Computed values

At the CCSD(T)//ωB97X-D3(BJ) level, loss of neutral SiH on electron ionization of gaseous SiH(NiPr2) to leave a rearranged NiPr2⁺ cation and 2 free electrons (remark: not checked against measurements) shows an E_th (thermochemical, 0 K) of 8.74 eV.
According to B3LYP-D4/C-PCM, the second transition state for Ge–Si bond cleavage by aqueous F⁻ in the SiGe cluster model Ge(OH)F2-SiH3 (3 further explicit waters, etchant at 1 mol/L, associative path; at this point: Ge-O forms, Ge-Si breaks and H transfer) has an internuclear distance of the scissile Ge–Si bond to the leaving group of 3.444 angstrom, an unsigned wavenumber of the imaginary mode of 211 1/cm, a length of the forming Ge–O bond of 1.910 angstrom and an angle of the bond being formed to the leaving-group bond of 65 °.
According to r2SCAN, a pair made of S on the O site and Na on the Zn site in ZnO (charge +1, C1 symmetry) has a bond length r(S–O) in the defect centre of 1.722 angstrom and a total spin magnetic moment of 0 Bohr magnetons.
At the PBEsol ΔSCF on r²SCAN geometries level, a pair made of a B monovacancy and S on the N site in zinc-blende BN (charge -2, atom: B with 3 N at 1.55 to 1.56 Å and 1 S at 1.79 Å, 1.8 Å from the defect) (remark: such values missed their lab check, which had only other elements) shows a B 1s core-level shift relative to the perfect crystal of -1.82 eV.
According to r²SCAN+rVV10, the etch step (*O)2SiF2 + HF(g) → (*O)SiF3 + *OH (HF breaking the Si-O back bond, with a neighbouring group of the surface as the proton's relay; once the site has reacted with 1 HF) on amorphous SiO2 with 1.4 free OH per nm² (at the Si that starts bonded to F at 1.58, F at 1.58, O at 1.59 and O at 1.61 Å, whose 1.61 Å bond breaks, 1.45 nm² cell) (remark: one patch of a glass that a learned potential made; one site of one small amorphous model; the surface is metastable, as it has a lower form) has a vibrational zero-point correction to ΔE_ads of the unreacted molecule of 0.08 eV.
According to r2SCAN, a free-standing 0.98 nm thick (0001) film of Ta2N in P-3m1 (6 atomic layers, both faces Ta-terminated and cut 1.26 Å above the next N layer, 300 K, current along [1-100]) (remark: not checked against measurements) has a width-normalized ballistic conductance at ΔE_F = -0.2 eV of 7.35 G₀/nm, a width-normalized ballistic conductance at ΔE_F = -0.1 eV of 6.21 G₀/nm, a width-normalized ballistic conductance at ΔE_F = +0.1 eV of 7.29 G₀/nm and a width-normalized ballistic conductance at ΔE_F = +0.2 eV of 6.63 G₀/nm.
At the r2SCAN level, a Zn atom (bonded to 5 O at 2.03 to 2.25 Å) (the lower in coupling of 2 such) in amorphous In-Zn oxide (In:Zn = 2:1) (defect-free, quenched sample 5) (remark: such values missed their lab check; a learned potential made the glass) shows a C_Q (e²qQ/h) of ⁶⁷Zn of 14.8 MHz and an EFG asymmetry parameter η of 0.64.
According to r2SCAN, interstitially incorporated Na in amorphous Sc2O3 (charge +1, mean over cells' lowest sites) (remark: this method missed its lab check; a learned potential made the glass) has a first-neighbour distance of the Na atom of 2.15 angstrom.
At the PBE0-D3(BJ)/SMD//B3LYP-D4 level, the wet-etch step in which H3PO4 in water breaks the Si-O bond of the SiO2 cluster model Si(OH)2F-OSiH3 (4 further explicit waters, etchant at 1 mol/L, associative path) (remark: this method missed its lab check) shows a Gibbs energy change ΔG for forming the prereaction complex from the separated reactants at 25 °C of 9.4 kJ mol⁻¹, a relative Gibbs energy of TS1 (Si-O formation, 25 °C, separated reactants taken as zero) of 36.1 kJ mol⁻¹, a free energy ΔG of the reaction intermediate referenced to infinitely separated reactants (adduct, 25 °C) of 20.1 kJ mol⁻¹, a ΔG(TS2, Si–O cleavage + H transfer) vs. separated reactants at 25 °C of 59.5 kJ mol⁻¹ and a ΔG of the product complex vs. separated reactants (25 °C) of 25.0 kJ mol⁻¹.
According to HISS, an O vacancy with extra H near the As-terminated In0.5Ga0.5As(001)/Al2O3 interface (1.8 Å into the amorphous Al2O3 from interface 1, the upper As-terminated (001) face of In0.5Ga0.5As against Al2O3) (remark: one site in one model; the same calculation in HSE06 missed its lab check) has a Fermi level position above the In0.5Ga0.5As VBM where the stable charge state changes between +1 and -1 of 0.69 eV.
At the HISS level, N on O's site near the interface of monoclinic HfO2(001) on amorphous SiO2 (0.5 Å into the monoclinic HfO2 from interface 2, at a site bonded to 2 Hf + 1 Si) (remark: one site in one model; involves a charge at which the stack's own anions bond to each other; the same calculation in HSE06 missed its lab check) shows a thermodynamic transition level ε(+2/+1) referenced to the valence band maximum of monoclinic HfO2 of 1.52 eV and a thermodynamic transition level ε(+1/0) referenced to the valence band maximum of monoclinic HfO2 of 1.39 eV.
At the DD-PBE0 on HSE06 geometries level, a pair made of Y on the Hf site and Sc on the Hf site in monoclinic HfO2 (charge -1, spin 1/2, about C1 symmetry, nucleus: Hf with 7 O at 2.02 to 2.21 Å, 2.17 Å from the atom with the most spin) (remark: this charge is never the stable one) shows a Voronoi spin population of the atom of -0.014 electrons.
According to r2SCAN, an O atom (bonded to 1 In and 3 Zn; 2.40 Å from the defect) at an O vacancy (charge 0; the missing O was bonded to 2 In and 2 Zn; nearest metals Zn at 1.5 Å, Zn at 1.6 Å, In at 2.3 Å, In at 2.6 Å and Zn at 2.9 Å) in a-In-Zn-O (cation ratio In:Zn = 1:2) (remark: such values missed their lab check; a learned potential made the glass) has a ¹⁷O quadrupole coupling constant (C_Q) of 1.79 MHz and an EFG asymmetry parameter η of 0.21.
At the DLPNO-CCSD(T)/CBS//B3LYP-D4 plus ωB97M-V/SMD solvation level, aqueous HF/H3O⁺ cleavage of the Ge-H bond in GeH3-H (3 further explicit waters, etchant at 1 mol/L, its parts already together, direct path with no adduct) (remark: this method missed its lab check) shows a Gibbs energy change ΔG for forming the prereaction complex from the separated reactants at 25 °C of 29.1 kJ mol⁻¹, a ΔG(separated reactants → TS) at 25 °C for Ge–H rupture accompanied by Ge–F formation and 3 H transfers of 147.5 kJ mol⁻¹ and a ΔG of the product complex vs. separated reactants (25 °C) of 9.4 kJ mol⁻¹.
At the r²SCAN+rVV10//rev-vdW-DF2 level, the AlH(CH3)2* → AlH(CH3)* + CH3* step on Al-terminated Al3Ti(110) already holding 3.6 CH3CH(CH3)O* per nm² (1.4 nm² cell) (remark: the same calculation in rev-vdW-DF2 missed its lab check on clean surfaces' barriers; the layer rearranges into a higher form than its reference, and a lower one may exist; only an estimate, as no saddle converged; the clean surface's value is doubtful) shows a transition-state energy relative to that on the clean surface, both referenced to the gas phase of 0.54 eV.
At the r²SCAN+rVV10 level, the reaction P-O + HBr → P-Br + H-O of one molecule with one P-O bond in borophosphosilicate glass with three B and two P to 14 Si (modelled as Si28B6P4O75) (at one 1.58 Å bond picked as typical, with the attacked P bonded to 4 O, and the leaving O to 1 B and 1 P at an angle of 140° to the bond, before the molecule comes) (remark: the glass is a bond-switching model) shows a Bader charge on the attacked P atom of 3.77 e and a leaving O Bader charge of -1.59 e.
At the PBE0-D3(BJ)//ωB97X-D3(BJ) level, the gas-phase ion-pair formation e⁻ + HfF(NMe2)3 → HfF(NMe2)2⁻ + NMe2⁺ (rearranged) + e⁻ (remark: not checked against measurements) shows an E_th (thermochemical, 0 K) of 9.51 eV.
At the vdW-DF2 level, Ru(10-10) with adsorbed MoO2Cl2 and no other surface species or termination layer (coverage 1.09 per nm², reacted: split into MoO2Cl (on Ru) and Cl (on Ru), 1 Mo-Cl bond opened) (remark: the same calculation in r2SCAN+rVV10 missed its lab check; other products may be lower) shows an E_ads for reactive adsorption from the gas phase (negative if exothermic) of -3.14 eV.
At the r²SCAN+rVV10//rev-vdW-DF2 level, the reaction HCOOH* → COOH* + H* on Mo(110) precovered with 1.1 PhMe per nm² (1.75 nm² cell) (remark: the same calculation in rev-vdW-DF2 missed its lab check on clean surfaces' barriers; the barrier may be too high, as the path starts above the reactants' lowest state; the clean surface's cell may differ in width) shows a transition-state energy relative to that on the clean surface, both referenced to the gas phase of -0.05 eV.
According to HSE06, an O vacancy decorated with 2 H near the interface of amorphous SiO2 on amorphous InGaZnO4 (model no. 2) (1.2 Å into the amorphous InGaZnO4 from interface 1) (remark: one site in one model; the defect moves or rebonds away from this site; an unsure charge correction; a lower structure may be missing; the passivant doesn't stay bonded at the defect; not checked against measurements) has a binding energy against dissociation into 2 free H atoms (positive = bound), at E_F = E_C of amorphous InGaZnO4 of 4.86 eV.
At the r²SCAN with half a core hole level, an O atom (of a hydroxyl; neighbours Ga at 1.89 Å (which has 4 O), Ga at 1.92 Å (4 O); H at 0.973 Å; 0.97 Å from the defect) at interstitial H (charge +1; as a hydroxyl; nearest metals Ga at 2.4 Å, Ga at 2.5 Å, Ga at 2.7 Å, Ga at 3.0 Å and Ga at 3.5 Å) in amorphous Ga2O3 (1 eV broadening, energy scale calibrated to ZnO's measured peak) (remark: not checked against measurements; a learned potential made the glass; includes a lasting rearrangement of the glass) shows an oxygen K-edge photoabsorption cross section at peak 1 of 2 of 1.34 Mb and a σ_abs at O K-edge peak 2 of 2 of 1.50 Mb.
At the HSE06 at r²SCAN's lattice level, a pair made of an Al monovacancy and C on the Al site in α-Al2O3 (charge +2, C1 but nearly C3 symmetry) (remark: the ground state's spin is unsure) shows a mean C–O distance (defect C to 3 O neighbours) of 1.284 angstrom.
According to RPBE//rev-vdW-DF2, the elementary step cyclo[C(CH3)CH2CH2CH2CH2]* → cyclo[C(CH3)CH2CH2CH2CH]* + H* on the Rh(100) surface (remark: not checked against measurements) has a ΔE_r (each adsorbed species calculated separately) of -0.39 eV.
According to ωB97M-V//ωB97X-D3(BJ), the gas-phase protolysis TaH(CH3)2Cl2 + H2 → TaH2(CH3)Cl2 + CH4 has an Eckart transmission coefficient for the highest-energy transition state at 100 °C of 1.7, an Eckart transmission coefficient for the highest-energy transition state at 200 °C of 1.4, an Eckart transmission coefficient for the highest-energy transition state at 300 °C of 1.2 and an Eckart transmission coefficient for the highest-energy transition state at 400 °C of 1.2.
According to r2SCAN, O diffusion along the (11-21)[1-100] symmetric tilt grain boundary in hcp Ti (remark: this method missed its lab check) has an activation enthalpy of diffusion in the [1-100] direction, including any defect formation enthalpy of 1.76 eV, an activation enthalpy of diffusion in the [11-2-6] direction, including any defect formation enthalpy of 1.76 eV, an activation energy difference relative to bulk diffusion, along the easiest direction of -0.50 eV and a minimum Q_gb plus segregation energy, relative to lattice diffusion of -0.45 eV.
According to transition-state theory on HSE06-D3(BJ)//r²SCAN+rVV10, the reaction C2H5* → H* + C2H4(g) (β-hydride elimination; the group's β H atom goes to a surface P atom that is bonded to its site) at two bonded surface atoms (In-C2H5 and bare P) on otherwise clean 2×2-reconstructed InP(111)A (1.80 nm² cell) (remark: not checked against measurements) has a log10 of the rate constant in s⁻¹ at 400 °C of 5.4, a log10 of the rate constant in s⁻¹ at 550 °C of 6.7 and a log10 of the rate constant in s⁻¹ at 700 °C of 7.6.
At the HSE06 level, a Ga vacancy with added 2 H near the interface of amorphous Al2O3 on amorphous InGaZnO4 (2.2 Å into the amorphous InGaZnO4 from interface 1) (remark: one site in one model; a metastable level; the passivant doesn't stay bonded at the defect; includes a wider rearrangement of the stack; an unsure charge correction; this method missed its lab check) shows a (0/-1) charge transition level above the VBM of amorphous InGaZnO4 of 1.10 eV.
According to r²SCAN molecular dynamics, one impact of a neutral 25 eV He atom on bare W(100) surface (incident along the normal, on a line that passes 1.86 Å from W at the top and 1.99 Å from W at the top, slab at 0 K, depths below the host's highest atom, negative above it) (remark: one trajectory, not a mean) has a kinetic energy of the substrate at t = 12.4 fs of 0.16 eV, a kinetic energy of the substrate at t = 14.9 fs of 0.53 eV, a kinetic energy of the substrate at t = 28.4 fs of 2.07 eV, a kinetic energy of the substrate at t = 50.9 fs of 4.64 eV, a kinetic energy of the substrate at t = 125.9 fs of 7.11 eV and a kinetic energy of the substrate at t = 276.3 fs of 6.18 eV.
According to rev-vdW-DF2, one B atom filling a single Zr vacancy 1.1 Å beneath the Si-terminated (021) facet of ZrSi2 (axes c < a < b, B relaxes off the site) (remark: metastable, as a structure with a displaced host atom lies over 1 eV lower) has a nearest-neighbor B–Zr distance of 2.45 angstrom.
According to DD-r²SCAN, a pair made of Ti on the Mg site and Ga on the Mg site in MgO (in its lowest form at each charge) (remark: the pair may not be bound; the supercell may bias an open shell's anisotropy; not checked against measurements) has a biaxial strain coefficient of the defect formation energy ((001) plane, tensile positive), lowest value over all orientations, charge state +2, Fermi energy at the valence-band edge of -73 meV/%, a maximum dE_f/dε over defect orientations for biaxial tensile strain in the (001) plane, q = +2, E_F at the VBM of -36 meV/%, a strain derivative of the defect formation energy for uniaxial stress along [110] (tensile strain positive), charge state +2, E_F at the VBM, minimum over defect orientations of -37 meV/% and a maximum strain derivative of the defect formation energy over orientations, uniaxial tension along [110], charge state +2, Fermi level at the VBM of -17 meV/%.
According to r2SCAN, an O atom (bonded to 2 In, 1 Ga and 1 Zn; 3.98 Å from the defect) at interstitial H (charge +1; as a hydroxyl; nearest metals In at 2.4 Å, In at 2.6 Å, Ga at 3.0 Å, In at 3.1 Å and In at 3.3 Å) in amorphous indium gallium zinc oxide with an atomic ratio of In:Ga:Zn = 3:2:1 (remark: not checked against measurements; a learned potential made the glass; without the cell's charged background, about 0.2 eV higher per unit of positive charge; with the core hole its sign may differ) has a ΔE_B(O 1s, initial state) with respect to the pristine-film O average of -0.07 eV and an initial-state O 1s core-level binding energy shift relative to the same atom in the defect-free structure of 0.01 eV.
At the ωB97M-V/SMD//B3LYP-D4 level, the second intermediate in the aqueous cleavage of the Si-O bond of Si-OH at a corner of the cage Si4O6, whose other corners bear H (a cluster model of SiO2) by water (3 further explicit waters, in pure water, associative path; at this point: adduct) shows a Wiberg bond order between the central Si and the leaving O of 0.54, an IAO atomic charge at the Si centre of 1.86 e and an IAO partial charge of the leaving oxygen atom of -0.83 e.